| compound | space group | method | remark | result |
|---|---|---|---|---|
| MgTiTa | P4/nmm | EAM (force field) | - | Voigt–Reuss–Hill shear modulus 32.46 GPa; Hill Young's modulus EH 85.32 GPa; c11 105.6 GPa; c12 62.61 GPa; c13 67.91 GPa; c33 85.07 GPa |
| CoPdGe2Si2 | R3m | MACE-MPA-0 (machine-learned potential) | - | Voigt–Reuss–Hill shear modulus 33.15 GPa; Hill Young's modulus EH 91.62 GPa; c11 154.9 GPa; c12 100.1 GPa; c13 120.5 GPa; c33 192.2 GPa |
| intermetallic ZrTiPt10 | C2/m | PET-OMat-S (machine-learned potential) | - | Voigt–Reuss–Hill shear modulus 80.71 GPa; Hill Young's modulus EH 216.4 GPa; ω_max(Γ) of the simulation cell 211.7 cm⁻¹; mixing enthalpy with respect to Cmmm TiPt5 and Cmmm ZrPt5 6.049 meV per atom; Poisson's ratio from the Hill-averaged bulk and shear moduli 0.341; longitudinal sound velocity vl (polycrystalline) 4.283 km/s |
| calcium yttrium sulfide CaYS2 | P63/mmc | SevenNet-0 (machine-learned potential) | - | Voigt–Reuss–Hill shear modulus 31.99 GPa; Hill Young's modulus EH 83.04 GPa; c11 103.7 GPa; c12 43.96 GPa; c13 50.34 GPa; c33 123.4 GPa |
| tin mercury sulfide SnHgS2 | R-3m | PBEsol | - | Voigt–Reuss–Hill shear modulus 13.61 GPa; Hill Young's modulus EH 34.58 GPa; c11 86.07 GPa; c12 26.65 GPa; c13 9.99 GPa; c33 20.32 GPa |
| Ag2HfS2Te | C2/m | PET-OMAD-S (machine-learned potential) | - | Voigt–Reuss–Hill shear modulus 15.34 GPa; Hill Young's modulus EH 40.16 GPa; ω_max(Γ) of the simulation cell 335.6 cm⁻¹; Poisson's ratio from the Hill-averaged bulk and shear moduli 0.309; longitudinal sound velocity vl (polycrystalline) 2.904 km/s; isotropic aggregate VS 1.526 km/s |
| CoAsO4 | C2/m | PET-OMAD-S+D3(BJ) (machine-learned potential) | - | Voigt–Reuss–Hill shear modulus 53.76 GPa; Hill Young's modulus EH 130.6 GPa; Poisson's ratio from the Hill-averaged bulk and shear moduli 0.214 |
| CaSn3Se4 | Pm-3m | r²SCAN | - | Voigt–Reuss–Hill shear modulus 30.16 GPa; Hill Young's modulus EH 76.05 GPa; Poisson's ratio from the Hill-averaged bulk and shear moduli 0.261; longitudinal sound velocity vl (polycrystalline) 4.135 km/s; isotropic aggregate VS 2.352 km/s; Debye temperature ΘD from the average sound velocity 259.1 K |
| Cd6S5Se | Cm | PET-OMat-S (machine-learned potential) | - | Voigt–Reuss–Hill shear modulus 16.93 GPa; Hill Young's modulus EH 45.76 GPa; Poisson's ratio from the Hill-averaged bulk and shear moduli 0.352; longitudinal sound velocity vl (polycrystalline) 3.957 km/s; isotropic aggregate VS 1.893 km/s; Debye temperature ΘD from the average sound velocity 211.9 K |
| intermetallic Ba2Au6Tl3In3 | Pm | SevenNet-l3i5 (machine-learned potential) | - | Voigt–Reuss–Hill shear modulus 7.53 GPa; Hill Young's modulus EH 21.19 GPa; ω_max(Γ) of the simulation cell 109.7 cm⁻¹; mixing enthalpy with respect to Pmmn BaAu3In3 and Pmmn BaAu3Tl3 7.051 meV per atom; Poisson's ratio from the Hill-averaged bulk and shear moduli 0.407; longitudinal sound velocity vl (polycrystalline) 2.121 km/s |
| intermetallic Fe4Co4Pt | Imm2 | PET-OMat-S (machine-learned potential) | - | Voigt–Reuss–Hill shear modulus 45.06 GPa; Hill Young's modulus EH 123.2 GPa; ω_max(Γ) of the simulation cell 267.7 cm⁻¹; Poisson's ratio from the Hill-averaged bulk and shear moduli 0.367; longitudinal sound velocity vl (polycrystalline) 4.593 km/s; isotropic aggregate VS 2.107 km/s |
| intermetallic LaAuGaAl2 | Imm2 | PET-OMat-S (machine-learned potential) | - | Voigt–Reuss–Hill shear modulus 41.00 GPa; Hill Young's modulus EH 105.2 GPa; Poisson's ratio from the Hill-averaged bulk and shear moduli 0.282; longitudinal sound velocity vl (polycrystalline) 4.316 km/s; isotropic aggregate VS 2.377 km/s; Debye temperature ΘD from the average sound velocity 285.8 K |
| aluminum bismuth oxide AlBiO4 | Cmmm | MACE-MPA-0 (machine-learned potential) | - | Voigt–Reuss–Hill shear modulus 90.26 GPa; Hill Young's modulus EH 231.8 GPa; Poisson's ratio from the Hill-averaged bulk and shear moduli 0.284; longitudinal sound velocity vl (polycrystalline) 6.518 km/s; isotropic aggregate VS 3.581 km/s; Debye temperature ΘD from the average sound velocity 522.1 K |
| In2Ga6As3PSb4 | Fmm2 | PET-OMat-S (machine-learned potential) | - | Voigt–Reuss–Hill shear modulus 29.03 GPa; Hill Young's modulus EH 72.70 GPa; ω_max(Γ) of the simulation cell 294.8 cm⁻¹; mixing enthalpy with respect to P-4m2 InGa3P2Sb2 and P-4m2 InGa3As2Sb2 0.447 meV per atom; Poisson's ratio from the Hill-averaged bulk and shear moduli 0.252; empirically predicted hardness HV 4.383 GPa |
| magnesium palladium antimonide Mg2Pd3Sb | P-3m1 | PET-MAD-S 1.6 (machine-learned potential) | - | Voigt–Reuss–Hill shear modulus 28.91 GPa; Hill Young's modulus EH 78.94 GPa; c11 156.8 GPa; c12 71.55 GPa; c13 61.22 GPa; c33 177.7 GPa |
| MgGaAlSe2STe | P1 | PET-OMat-S (machine-learned potential) | - | Voigt–Reuss–Hill shear modulus 18.26 GPa; Hill Young's modulus EH 46.21 GPa; ω_max(Γ) of the simulation cell 395.6 cm⁻¹; mixing enthalpy with respect to P1 MgGaAlSe3Te and P1 MgGaAlS3Te 1.767 meV per atom; Poisson's ratio from the Hill-averaged bulk and shear moduli 0.265; longitudinal sound velocity vl (polycrystalline) 3.860 km/s |
| lithium copper tantalum selenide LiCu2TaSe4 | P-42m | r²SCAN | - | Voigt–Reuss–Hill shear modulus 13.13 GPa; Hill Young's modulus EH 32.98 GPa; c11 68.32 GPa; c12 13.30 GPa; c13 4.99 GPa; c33 33.85 GPa |
| Ti3Ni3Ge2Si | P-62m | PET-OMat-S (machine-learned potential) | - | Voigt–Reuss–Hill shear modulus 77.16 GPa; Hill Young's modulus EH 199.1 GPa; c11 246.6 GPa; c12 102.2 GPa; c13 127.0 GPa; c33 216.5 GPa |
| yttrium cobalt bismuth antimonide Y6CoBiSb | P-6 | PET-OMat-S (machine-learned potential) | - | Voigt–Reuss–Hill shear modulus 28.41 GPa; Hill Young's modulus EH 73.01 GPa; ω_max(Γ) of the simulation cell 168.8 cm⁻¹; mixing enthalpy with respect to P-62m Y6CoBi2 and P-62m Y6CoSb2 0.187 meV per atom; Poisson's ratio from the Hill-averaged bulk and shear moduli 0.285; longitudinal sound velocity vl (polycrystalline) 3.894 km/s |
| Bi3InSe6 | Cmc21 | PET-OMat-S+D3(BJ) (machine-learned potential) | - | Voigt–Reuss–Hill shear modulus 15.94 GPa; Hill Young's modulus EH 42.83 GPa; Poisson's ratio from the Hill-averaged bulk and shear moduli 0.343; longitudinal sound velocity vl (polycrystalline) 3.058 km/s; isotropic aggregate VS 1.494 km/s; Debye temperature ΘD from the average sound velocity 164.0 K |
| Bi2Sb2S3Te3 | P2/m | rVV10 | - | Voigt–Reuss–Hill shear modulus 17.92 GPa; Hill Young's modulus EH 45.59 GPa; Poisson's ratio from the Hill-averaged bulk and shear moduli 0.272 |
| yttrium platinum selenide Y7Pt2Se2 | Imm2 | MACE-MPA-0 (machine-learned potential) | - | Voigt–Reuss–Hill shear modulus 30.64 GPa; Hill Young's modulus EH 80.03 GPa; Poisson's ratio from the Hill-averaged bulk and shear moduli 0.306; longitudinal sound velocity vl (polycrystalline) 3.989 km/s; isotropic aggregate VS 2.109 km/s; Debye temperature ΘD from the average sound velocity 238.0 K |
| In4GeS3 | I4/mmm | PET-MAD-S 1.6 (machine-learned potential) | - | Voigt–Reuss–Hill shear modulus 29.54 GPa; Hill Young's modulus EH 76.36 GPa; c11 109.7 GPa; c12 35.04 GPa; c13 37.35 GPa; c33 113.1 GPa |
| intermetallic FeIrCo4 | Pmmm | SevenNet-l3i5 (machine-learned potential) | not the ground state | Voigt–Reuss–Hill shear modulus 104.4 GPa; Hill Young's modulus EH 263.7 GPa; Poisson's ratio from the Hill-averaged bulk and shear moduli 0.263; longitudinal sound velocity vl (polycrystalline) 5.251 km/s; isotropic aggregate VS 2.976 km/s; Debye temperature ΘD from the average sound velocity 438.2 K |
| Cd4MnS4Se | I-4 | MACE-MPA-0 (machine-learned potential) | - | Voigt–Reuss–Hill shear modulus 14.12 GPa; Hill Young's modulus EH 38.68 GPa; c11 65.66 GPa; c12 39.68 GPa; c13 44.50 GPa; c33 57.29 GPa |
| intermetallic Mg5Ni | P4/mmm | EAM (force field) | doubtful: it relaxed to a cell whose proportions differ from the given one's by over 8% | Voigt–Reuss–Hill shear modulus 19.76 GPa; Hill Young's modulus EH 51.80 GPa; c11 79.23 GPa; c12 19.03 GPa; c13 39.11 GPa; c33 57.74 GPa |
| intermetallic La4PtCu3 | Pmm2 | MACE-MPA-0 (machine-learned potential) | - | Voigt–Reuss–Hill shear modulus 11.13 GPa; Hill Young's modulus EH 30.76 GPa; ω_max(Γ) of the simulation cell 121.3 cm⁻¹; Poisson's ratio from the Hill-averaged bulk and shear moduli 0.382; longitudinal sound velocity vl (polycrystalline) 2.748 km/s; isotropic aggregate VS 1.199 km/s |
| chalcopyrite silver aluminum selenide | - | PBEsol | - | Voigt–Reuss–Hill shear modulus 17.87 GPa; Hill Young's modulus EH 48.94 GPa; c11 80.67 GPa; c12 55.14 GPa; c13 54.33 GPa; c33 73.18 GPa |
| Cs2WOBrCl4 | I4mm | PET-MAD-S 1.6 (machine-learned potential) | - | Voigt–Reuss–Hill shear modulus 7.01 GPa; Hill Young's modulus EH 17.28 GPa; c11 20.87 GPa; c12 6.08 GPa; c13 6.93 GPa; c33 15.93 GPa |
| intermetallic TaRh2Zn | I4/mmm | PET-MAD-S 1.6 (machine-learned potential) | - | Voigt–Reuss–Hill shear modulus 123.7 GPa; Hill Young's modulus EH 316.1 GPa; c11 367.5 GPa; c12 149.7 GPa; c13 167.6 GPa; c33 442.1 GPa |
| scandium tin telluride ScSnTe | P4/nmm | PET-MAD-S 1.6 (machine-learned potential) | - | Voigt–Reuss–Hill shear modulus 38.53 GPa; Hill Young's modulus EH 95.90 GPa; c11 117.2 GPa; c12 46.10 GPa; c13 32.99 GPa; c33 106.4 GPa |
| CdIn2SnAs3P | Cm | r²SCAN | - | Voigt–Reuss–Hill shear modulus 28.84 GPa; Hill Young's modulus EH 74.40 GPa; mixing enthalpy with respect to I-42m CdIn2SnAs4 and I-42m CdIn2SnP4 2.448 meV per atom; Poisson's ratio from the Hill-averaged bulk and shear moduli 0.290; longitudinal sound velocity vl (polycrystalline) 4.261 km/s; isotropic aggregate VS 2.318 km/s |